Al2YLa [Amm2]
functional: PBEsol
volumetric mass density: 4.610 g/cm³
average distance from each atom to its closest neighbor: 2.928 angstrom
length of lattice vector a: 4.516 angstrom
b-axis length: 3.708 angstrom
unit cell dimension c: 12.12 angstrom
shortest Al–X distance (X any atom): 2.730 angstrom

Pt2ZrS2Se4 [P3m1]
functional: r2SCAN+D3(BJ)
volumetric mass density: 7.288 g/cm³
average distance from each atom to its closest neighbor: 2.518 angstrom
length of lattice vector a: 3.688 angstrom
unit cell dimension c: 16.66 angstrom
⟨d⟩ from the Zr site to its 6 NNs: 2.619 angstrom